Crystal  Symmetry  System  Method  Direction-averaged surface stress (tensile positive) [N/m]
Ti2CN  R-3m  (0001) slab, half a layer of N termination above Ti  DFT (r2SCAN)  -1.9
K2NaNiF6  I4/mmm  (101) slab, half a layer of Na termination above K  r2SCAN+U  0.0
Zr6C3N2  C2/m  (10-1) slab, Zr termination above Zr4C3N2  DFT (r2SCAN)  3.0
AuSnAs  C2  (001) slab, Sn termination above Au  r2SCAN+rVV10  0.5
ThCr2Si2-type BaRh2As2  I4/mmm  (103) surface, ending in Rh over As  DFT (r2SCAN)  -0.4
V5Mo2  C2/m  (100) surface, ending in half a plane of V over Mo, V and V  DFT (r2SCAN)  2.3
Ba3CaIr2O9  C2/c  (001) slab, half a layer of BaO3 termination above Ir, BaO3, Ca, BaO3, Ir, BaO3 and Ir  DFT (r2SCAN)  -0.9
Ru5Pt  P-62m  (10-10) slab, half a layer of RuPt termination above 2 Ru  DFT (r2SCAN)  2.5